* ZrAl2Si (I4/mmm): r²SCAN density 4.32 g/cm³, energy above competing phases 42 meV/atom, cohesive energy 4.86 eV/atom, states at Fermi level 0.42 per eV per atom
* HfTcSb (Pnma): r²SCAN density 11.44 g/cm³, cohesive energy 5.46 eV/atom, states at Fermi level 0.107 per eV per atom